First-principles data

Formula	Symmetry	Case	Method	Remark	Result
silicon cluster SiH$_2$(SiH$_3$)-H: Si-H cleavage by aqueous HF with H$_3$O⁺	-	microsolvated by 3 additional H2O, c(preassociated etchant) = 1 mol/L, direct path without an adduct	LC-ωPBE-D3(BJ)/SMD//B3LYP-D4	this method missed its lab check	overall free-energy barrier ΔG‡ (25 °C, largest climb from the reactants or any earlier minimum) 101.3 kJ mol⁻¹; log₁₀(k$_{TST}$/s⁻¹) per bond (25 °C, [preassociated etchant] = 1 M) -4.9
F-precovered Ru(0001) (11.8 F per nm²) with adsorbed NH$_2$NH	-	supercell area of 1.02 nm²	rev-vdW-DF2	-	total net Bader charge summed over the adsorbate atoms 0.05 e; adsorption-induced work function shift Δφ -0.77 eV; harmonic ν$_{max}$ of the adsorbate 3258 1/cm
TiN(111), with a full layer of NH in the places of the next N	-	O atom (in HO2; bonded to H and O, and to Ti of the surface; donating an H bond to N) of reacted O3 (split into HO2 (with H from the slab, on Ti) and O (on Ti)), coverage 1.08 per nm²	r2SCAN+rVV10	an idealized termination; other products may be lower	O–H bond length 1.01 angstrom; length of the O–O bond 1.46 angstrom; O(adsorbate)-Ti(surface) bond distance 2.10 angstrom; H···A contact length of the donated hydrogen bond (A = N) 1.67 angstrom; height relative to the topmost heavy atom of the surface before adsorption 2.4 angstrom
HfO2	Pca21	Ti on Hf's site, charge +1, spin 1/2, about C1 symmetry, nucleus: O with 1 Ti at 1.89 Å and 2 Hf at 2.22 to 2.52 Å, 2.29 Å from the atom with the most spin	DD-PBE0 on HSE06 geometries	a lower, rearranged state exists; the electron may be partly the host's own	¹⁷O hyperfine coupling (A$_{xx}$ + A$_{yy}$ + A$_{zz}$)/3 -40.7 MHz; uniaxial hyperfine constant b of the oxygen-17 nucleus (A∥ = a + 2b) -60.0 MHz; nuclear quadrupole coupling constant of ¹⁷O -5.77 MHz; N↑ − N↓ in the atom's Voronoi cell 0.377 electrons
gaseous Ni(OH)(iPr-amd)	-	name: (N,N'-diisopropylacetamidinato)(hydroxo)nickel	binary-encounter-Bethe (BEB) theory on Hartree-Fock orbitals with an ωB97M-V threshold	not checked against measurements	σ$_{ion}$ (total, electron impact, 8 eV) 0.0802 Å²; σ$_{ion}$ (total, electron impact, 10 eV) 0.478 Å²; σ$_{ion}$ (total, electron impact, 12 eV) 0.940 Å²; σ$_{ion}$ (total, electron impact, 15 eV) 2.84 Å²; σ$_{ion}$ (total, electron impact, 20 eV) 8.22 Å²; σ$_{ion}$ (total, electron impact, 30 eV) 16.9 Å²
dissociation of adsorbed Al(C$_2$H$_5$)$_3$Cl into Al(C$_2$H$_5$)$_3$* and Cl* on Al-terminated NiAl(100)	-	-	harmonic transition-state theory on optB88-vdW//rev-vdW-DF2	the same calculation in rev-vdW-DF2 missed its lab check on barriers	log10 of the forward rate constant in s⁻¹ at 200 °C 6.9; log10 of the forward rate constant in s⁻¹ at 300 °C 8.1; log10 of the forward rate constant in s⁻¹ at 400 °C 8.9; common logarithm of the rate constant of the back reaction in s⁻¹ per site, at 300 °C and unit coverages 7.8
4H-silicon carbide	-	pair made of a substitutional B impurity at the Si site and a substitutional Cl impurity at the C site, lowest-energy configuration for each charge state	DFT-r2SCAN	not checked against measurements	lowest diagonal component of the elastic dipole tensor in its principal axes, for charge state +1 and a Fermi level at the valence band edge (positive if it swells the crystal) 0.0 eV; P$_2$ (principal elastic dipole components ordered P$_1$ ≤ P$_2$ ≤ P$_3$, positive = expansive), q = +1, E$_F$ = E$_{VBM}$ 6.5 eV; maximum eigenvalue of the elastic dipole tensor P$_{ij}$ for q = +1 and E$_F$ = E$_{VBM}$ (positive = expansive) 12.9 eV
HF* → F* + H* on Si-terminated tetragonal WSi$_2$(112) with 16.9 F/nm² precoverage	-	supercell area of 1.24 nm²	harmonic transition-state theory on r2SCAN+rVV10//rev-vdW-DF2	the same calculation in rev-vdW-DF2 missed its lab check on clean surfaces' barriers; the surface itself rearranges; the layer has a lower arrangement that the search missed; may include a further rebuilding of the surface	log10 of the forward rate constant in s⁻¹ at 200 °C 4.9; log10 of the forward rate constant in s⁻¹ at 300 °C 6.0; log10 of the forward rate constant in s⁻¹ at 400 °C 6.7
amorphous mixed oxide of indium, gallium and zinc in the atomic proportions 2:3:1	-	O atom (bonded to 2 In and 1 Ga; 3.21 Å from the defect) at an O vacancy holding one H (charge +1; as H on metal; the missing O was bonded to 2 In and 2 Ga; nearest metals Ga at 1.9 Å, Ga at 2.2 Å, In at 2.4 Å, In at 2.4 Å and Zn at 3.5 Å)	DFT-r2SCAN	such values missed their lab check; a learned potential made the glass	¹⁷O C_Q 3.57 MHz; asymmetry η$_Q$ of the quadrupole coupling tensor 0.48
the reaction SiHCl3* → SiHCl2* + Cl* on Si-terminated tetragonal MoSi2(112) precovered with 2.4 (CH3)3CN per nm²	-	1.65 nm² cell	rev-vdW-DF2	the barrier may be too low, as DFT didn't follow the whole path	TS Si···Cl distance (bond cleavage) 2.95 angstrom; ν‡ (magnitude of the imaginary frequency, fixed slab) 147 1/cm; net adsorbate charge at the transition state from Bader analysis -0.69 e; ZPE correction to the forward barrier -0.04 eV
Si diffusion along the fcc Ir Σ3[1$\bar{1}$0](111) STGB	-	-	DFT-r2SCAN	this method missed its lab check	energy of the segregated solute minus that at its most stable site in bulk Ir -0.12 eV
aqueous Si-O scission with the H$_3$PO$_4$/H$_3$O⁺ pair as the etchant (Si(OH)$_2$F-OSi(OH)$_3$ cluster for SiO$_2$)	-	extra explicit H2O: 3, etchant: 1 mol/L, preassociated, mechanism: associative	LC-ωPBE-D3(BJ)/SMD//B3LYP-D4	this method missed its lab check; the change with temperature is unreliable	log₁₀(k$_{TST}$/s⁻¹) per bond (80 °C, [preassociated etchant] = 1 M) 1.9; log₁₀(k$_{TST}$/s⁻¹) per bond (160 °C, [preassociated etchant] = 1 M) 1.6